At the transition-state theory on optB88-vdW//r2SCAN+rVV10 level, the reaction Ir(MeCp)(chd) → Ir(chd)* + MeCp* (Ir(MeCp)(chd) = (1,3-cyclohexadiene)(methylcyclopentadienyl)iridium) at a full inhibitor layer of aniline (bound by aniline → C6H6N* + ½ H2; 5.4 per nm²), less one molecule per cell, on Cu(111) (clean surface) (10 Pa gas pressure, 1.48 nm² cell) (remark: not checked against measurements; a surface atom is drawn up, over an unknown barrier; from a constrained structure, not a true saddle; the final products' energy is unknown; the inhibitors move aside, over an unknown barrier; with estimated vibrations) shows a log10 of the net rate per site in s⁻¹, ignoring competing reactions (150 °C) of -27.0, a log10 of the net rate per site in s⁻¹, ignoring competing reactions (250 °C) of -22.0 and a log10 of the net rate per site in s⁻¹, ignoring competing reactions (350 °C) of -18.6.

At the r2SCAN+rVV10 level, the reaction C4H9S* + NH3 → BuSH + NH2* at a full inhibitor layer of butanethiol (bound by BuSH → C4H9S* + ½ H2; 6.1 per nm²) on W(110) (clean surface) (surface cell area 1.48 nm²) shows a Bader charge of the reacting S atom at the transition state of -0.40 e, a Bader charge of the reacting N atom at the transition state of -1.26 e and a Bader charge of the reacting H atom at the transition state of 0.31 e.

According to ωB97M-V//r2SCAN+rVV10, the reaction O-H* + Mo(NMe2)4 → O-Mo(NMe2)3* + HNMe2 (Mo(NMe2)4 = tetrakis(dimethylamido)molybdenum) on amorphous HfO$_2$ with 6.7×10¹⁴ OH/cm² (surface cell area 1.19 nm²) (remark: r2SCAN+rVV10 missed its lab check on barriers; a spin crossing wasn't calculated; its electronic state is in doubt; one patch of a glass that a learned potential made; the path was followed in a higher electronic state) has a transition-state energy (relative to the separated reactants) of -1.41 eV.

According to transition-state theory on r2SCAN+rVV10, bis(ethylcyclopentadienyl)ruthenium adsorbed on a full inhibitor layer of phenylphosphonic acid (bound by PhPO3H2 → PC6H6O3* + ½ H2; 4.5 per nm²), less one molecule per cell, on TiN (100), bare (10 Pa gas pressure, 1.78 nm² cell) (remark: not checked against measurements; with estimated vibrations) has a log10 of the equilibrium fractional coverage by the intact molecule, ignoring reactions (250 °C) of -8.3.

According to r2SCAN+rVV10, the reaction Hf(NMe2)4 → C8H23HfN4* + H* (by C-H scission; Hf(NMe2)4 = tetrakis(dimethylamido)hafnium) at a full inhibitor layer of benzenethiol (bound by PhSH → C6H5S* + ½ H2; 1.9 per nm²) on bare Ru(0001) (1.57 nm² cell) (remark: not checked against measurements; the inhibitors move aside, over an unknown barrier) has a transition-state energy (relative to the separated reactants) of -0.14 eV, an activation barrier (from the adsorbed state) of 0.76 eV, a shift of the transition-state energy by the inhibitor (inhibited less uninhibited surface, each at its best site) of 3.43 eV and a reaction energy (from the separated reactants to the adsorbed products) of -0.44 eV.

At the transition-state theory on rev-vdW-DF2//r2SCAN+rVV10 level, the reaction O-H* + HfCl4 → O-HfCl3* + HCl at a full inhibitor layer of phenylphosphonic acid (bound by PhPO3H2 + OH* → PC6H6O3* + H2O; 3.4 per nm²), less one molecule per cell, on amorphous SiO2 with 4.1 OH per nm² (1.45 nm² cell, gas at 10 Pa) (remark: not checked against measurements; one patch of a glass that a learned potential made; the slab has a lower form; with estimated vibrations) shows a log10 of the rate constant of the reaction from the adsorbed state in s⁻¹ (250 °C) of -2.6.

At the transition-state theory on ωB97M-V//r2SCAN+rVV10 level, the reaction Mo(CO)3(cht·H)* + H2 → Mo(CO)2(cht·H)(H2)* + CO on amorphous TiO2 with 4.1 OH per nm², carrying the product of O-H* + Mo(cht)(CO)3 → O-Mo(CO)3(cht·H)* (1.46 nm² cell, gas at 10 Pa) (remark: not checked against measurements; a lower path may exist; one patch of a glass that a learned potential made; the ligand could probably leave far faster unaided) shows a log10 of the net rate per site in s⁻¹, ignoring competing reactions (150 °C) of -2.7, a log10 of the net rate per site in s⁻¹, ignoring competing reactions (250 °C) of -1.3, a log10 of the net rate per site in s⁻¹, ignoring competing reactions (350 °C) of -0.4 and a log10 of the net rate per site in s⁻¹, ignoring competing reactions (450 °C) of 0.2.

According to transition-state theory on ωB97M-V//r2SCAN+rVV10, the reaction Si-H* + Ru(tmm)(CO)3 → Si-Ru(CO)3(tmm·H)* (Ru(tmm)(CO)3 = tricarbonyl(trimethylenemethane)ruthenium) on Si(110):H with one Si–H bond per top-layer atom (10 Pa gas pressure, 1.25 nm² cell) (remark: r2SCAN+rVV10 missed its lab check on sticking probabilities; from a constrained structure, not a true saddle; with estimated vibrations) has a Arrhenius activation energy of the reaction from the adsorbed state (250 °C) of 2.00 eV, a log10 of the rate constant of the reaction from the adsorbed state in s⁻¹ (250 °C) of -6.2, a log10 of the reverse rate constant in s⁻¹ (250 °C) of -1.0 and a log10 of the forward rate per site in s⁻¹, ignoring the reverse reaction (250 °C) of -15.6.